Calculated properties

compound; case; method; remark; initial-state Zn 1s core-level shift (CLS) from the mean Zn binding energy in the defect-free film [eV]; ΔE_B(Zn 1s, initial state) with respect to the same site in the defect-free cell [eV]
amorphous ternary oxide containing gallium and zinc in a mole ratio of 1 to 2; "Zn atom (bonded to 4 O; 3.88 Å from the defect) at interstitial H (charge -1; as H on metal; nearest metals Zn at 1.6 Å, Zn at 1.8 Å, Ga at 3.2 Å, Ga at 3.4 Å and Zn at 3.5 Å)"; DFT-r2SCAN; "not checked against measurements; a learned potential made the glass; usually not the lowest form at this charge; includes a lasting rearrangement of the glass; without the cell's charged background, about 0.2 eV higher per unit of positive charge; with the core hole its sign may differ"; -0.10; -0.11